Calculations on V_N near the SiO2/Si3N4 interface (1.1 Å into the amorphous Si3N4 from interface 2, at a site bonded to 3 Si) with TASK (remark: one site in one model; the defect moves or rebonds away from this site; the same calculation in HSE06 missed its lab check) yield a transition level above valence band of amorphous Si3N4 (+1/0) of 1.92 eV and a transition level above valence band of amorphous Si3N4 (0/-1) of 2.34 eV.